DFT results

ordinary As-As bond with an additional nitrogen atom close to the interface between an Al2O3 overlayer and As-terminated In0.5Ga0.5As(001), distance from interface 1 1.2 Å, within In0.5Ga0.5As, upper (001) face ending in As and adjoining Al2O3 / DFT-HSE06 (remark: one site in one model; shallow levels aren't counted; includes a wider rearrangement of the stack) / stable charge state at the VBM of In0.5Ga0.5As: 1 e / favored charge state under n-type-limit conditions, EF = EC of In0.5Ga0.5As: -1 e